DFT results

Crystal  Symmetry  Case  Method  Result
InSb-IV  Cmcm  +1.2% uniaxial strain along [100]  DFT (LDA)  average DOS within approximately ±0.4 eV of the Fermi level 0.389 states/eV per atom
AuKSSe  Pmc21  -  DFT (r2SCAN)  average volume per atom 26 Å3/atom
NbSe4Zr  P2/m  -  r2SCAN+D3(BJ)  average DOS within approximately ±0.2 eV of the Fermi level 0.428 states/eV per atom
CIN  R3m  P = 4 GPa  HSE06+D3  lowest zone-center optical phonon frequency (negative if imaginary) 178.5 cm^-1